Simulation summary

crystal, symmetry, system, theory, remark, net reaction energy per atom removed [eV]
HfF4 in its bulk form, C2/c, etch reaction HfF4(s) + 3 HCOOH(g) → HfF(HCOO)3(g) + 3 HF(g), ωB97M-V//r2SCAN+rVV10, only r2SCAN+rVV10 has a lab check's verdict, 3.07
non-crystalline Al2O3 with 7.2 F atoms per square nanometre, -, "reaction Al* + 3 F* + 3 H(Me2amd)(g) → Al vacancy + Al(Me2amd)3(g) + 3 HF(g) (Me2amd = N,N'-dimethylacetamidinate) at a top Al atom (originally bonded to 2 O and 2 F), surface area of 1.11 nm² per cell", RPBE//r2SCAN+rVV10, "r2SCAN+rVV10 missed its lab check on which materials etch; one patch of a glass that a learned potential made; the surface is metastable, as it has a lower form", 3.30